With HSE06 on r2SCAN geometries, we obtain for a Zn atom (neighbours O at 1.92, 1.97, 2.04 and 2.05 Å; nearest metal Zn at 2.87 Å; 4.65 Å from the defect) at an O vacancy (charge +1; the missing O was bonded to 2 Ga and 2 Zn; nearest metals Zn at 1.7 Å, Ga at 1.8 Å, Ga at 2.2 Å, Zn at 2.9 Å and Ga at 3.6 Å) in amorphous Ga-Zn-O with Ga:Zn = 1:2 (remark: not checked against measurements; a learned potential made the glass; the isotropic part lacks core polarization; this form is never the stable one in HSE06) a zinc-67 isotropic hyperfine constant of 14.1 MHz, a ⁶⁷Zn hyperfine tensor eigenvalue closest to zero of 13.5 MHz, a principal ⁶⁷Zn hyperfine coupling constant of intermediate magnitude of 13.5 MHz and a largest-magnitude ⁶⁷Zn A-tensor principal component of 15.3 MHz.

With DFT-r2SCAN, we obtain for a Zn atom (neighbours O at 1.94, 2.04 and 2.06 Å; nearest metal Ga at 2.76 Å; 1.94 Å from the defect) at an O vacancy (charge +1; the missing O was bonded to 1 Ga and 2 Zn; nearest metals Ga at 1.6 Å, Zn at 1.9 Å, Ga at 3.0 Å, Zn at 3.2 Å and Ga at 3.7 Å) in InGaZnO4 (amorphous, low density, 5.53 g/cm³) (remark: not checked against measurements; a learned potential made the glass; the isotropic part lacks core polarization; this form is never the stable one in HSE06) a zinc-67 isotropic hyperfine constant of 331 MHz, a ⁶⁷Zn hyperfine tensor eigenvalue closest to zero of 320 MHz, a principal ⁶⁷Zn hyperfine coupling constant of intermediate magnitude of 322 MHz and a largest-magnitude ⁶⁷Zn A-tensor principal component of 351 MHz.

Calculations on a Zn atom (neighbours O at 1.93, 1.95, 1.96 and 2.02 Å; nearest metal Ga at 2.93 Å; 2.79 Å from the defect) at an O vacancy (charge +1; the missing O was bonded to 1 Ga and 2 Zn; nearest metals Ga at 1.8 Å, Zn at 2.0 Å, Zn at 2.7 Å, Zn at 2.8 Å and Zn at 2.8 Å) in amorphous Ga-Zn-O with Ga:Zn = 1:5 with HSE06 on r2SCAN geometries (remark: not checked against measurements; a learned potential made the glass; the isotropic part lacks core polarization; this form is never the stable one in HSE06) yield a zinc-67 isotropic hyperfine constant of -9.6 MHz, a ⁶⁷Zn hyperfine tensor eigenvalue closest to zero of -8.8 MHz, a principal ⁶⁷Zn hyperfine coupling constant of intermediate magnitude of -9.8 MHz and a largest-magnitude ⁶⁷Zn A-tensor principal component of -10.1 MHz.

With DFT-r2SCAN, we obtain for the metal with the most spin at interstitial H (charge 0; with a neutral H atom or a hole on O) in amorphous In-Zn-O with In:Zn = 1:3 (remark: a learned potential made the glass; the isotropic part lacks core polarization; such forms are almost never the stable ones; some sites aren't minima in HSE06; most sites ionize in HSE06) an isotropic ⁶⁷Zn hyperfine coupling (mean over 11 sites where that is Zn) of -33.0 MHz, an isotropic ⁶⁷Zn hyperfine coupling (lowest of 11 sites where that is Zn) of -64.0 MHz, an isotropic ⁶⁷Zn hyperfine coupling (highest of 11 sites where that is Zn) of 33.0 MHz and a scatter (1σ) of the isotropic ⁶⁷Zn hyperfine coupling (over 11 sites where that is Zn) of 27 MHz.

With DFT-r2SCAN, we obtain for a Zn atom (neighbours O at 1.98, 1.98, 2.00 and 2.27 Å; nearest metal Ga at 2.83 Å; 2.04 Å from the defect) at an O vacancy (charge +1; the missing O was bonded to 1 In and 2 Zn; nearest metals Zn at 2.0 Å, Zn at 2.3 Å, In at 2.3 Å, Ga at 3.3 Å and Ga at 3.5 Å) in non-crystalline In–Ga–Zn oxide with [In]:[Ga]:[Zn] = 1:1:2 (remark: not checked against measurements; a learned potential made the glass; it may ionize in a larger cell; the isotropic part lacks core polarization; this form is never the stable one in HSE06) a zinc-67 isotropic hyperfine constant of 65.5 MHz, a ⁶⁷Zn hyperfine tensor eigenvalue closest to zero of 63.8 MHz, a principal ⁶⁷Zn hyperfine coupling constant of intermediate magnitude of 64.7 MHz and a largest-magnitude ⁶⁷Zn A-tensor principal component of 68.0 MHz.